- TS for gas-phase protolytic ligand exchange between IrF<sub>6</sub> and (CH<sub>3</sub>)<sub>3</sub>CNH<sub>2</sub> forming Ir((CH<sub>3</sub>)<sub>3</sub>CNH)F<sub>5</sub> with release of HF, doublet reaction channel: ωB97X-D3(BJ) length of the breaking Ir–F bond 2.28 Å, Ir-F Mayer bond order (breaking bond) 0.34, length of the breaking H–N bond 1.35 Å, H-N Mayer bond order (breaking bond) 0.35, Ir···N separation in the nascent bond 2.03 Å, Mayer bond order of the forming Ir-N bond 0.92